First-principles data

compound, symmetry, functional, theoretical lowest direct bandgap [eV]
Tl4V2O7, P-3m1, HSE06, 3.17
LiH3F3(PF6), R3, HSE06, 9.97